1. Ga vacancy near the interface between SiO₂ and GaN(11̄00), z = 0.6 Å into GaN, with z = 0 at interface 2, site surrounded by 3 N and 1 O nearest neighbours: TASK (remark: one site in one model; includes a wider rearrangement of the stack; not converged with the cell's size; the same calculation in HSE06 missed its lab check) ε(0/-3) − E_VBM, GaN 2.23 eV
2. Si₂=O• centre in place of the Si₂=N• dangling bond near the interface of Si₃N₄ on the polar faces of GaN, interface 2, GaN (0001̄) (N face)/amorphous Si₃N₄, d = 2.5 Å into the Si₃N₄: HISS (remark: one site in one model; one charge is only metastable; its depth differs with its charge; the same calculation in HSE06 missed its lab check) ε(0/-1) − E_VBM, GaN 4.31 eV, ε(0/-2) − E_VBM, GaN 4.20 eV